Simulation summary

Formula  Symmetry  System  Theory  Remark  ¹¹⁵In isotropic hyperfine constant [MHz]  Axial component of the ¹¹⁵In hyperfine tensor, (A∥ − a_iso)/2 [MHz]
cubic In₂O₃  -  Hf–F complex (Hf_In–Fᵢ), charge +1, spin 1/2, on the In site with 6 O at a mean 2.19 Å, about C1 symmetry, nucleus: In with 6 O at 2.09 to 2.23 Å, 2.13 Å from the atom with the most spin  DD-PBE0 on HSE06 geometries  a lower, rearranged state exists; the isotropic part lacks core polarization  -88.8  -2.19
InP  -  O–S complex (O_P–S_P), charge +1, spin 1/2, about Cs symmetry, nucleus: In with 4 P at 2.55 to 2.58 Å, 7.05 Å from the atom with the most spin, mean of 2 alike  DD-PBE0 on HSE06 geometries  this charge is never the stable one; the isotropic part lacks core polarization  69.9  2.59
ZnGaInO₄  P2/m  N–N complex (N_O–N_O), Ga and Zn ordered in rows, charge -1, spin 1/2, on the O site with 2 Ga and 2 Zn at a mean 2.03 Å and the O site with 2 Ga and 2 Zn at a mean 2.03 Å, about C1 symmetry, nucleus: In with 6 O at 2.15 to 2.22 Å, 3.23 Å from the atom with the most spin  DD-PBE0 on HSE06 geometries  the isotropic part lacks core polarization  -25.5  -0.25
cassiterite (SnO₂)  -  In–In complex (In_Sn–In_Sn), charge 0, spin 1, about Cs symmetry, nucleus: In with 6 O at 2.07 to 2.30 Å, part of the defect, 2.25 Å from the atom with the most spin  hybrid DFT (HSE06)  the isotropic part lacks core polarization  -51.5  -1.13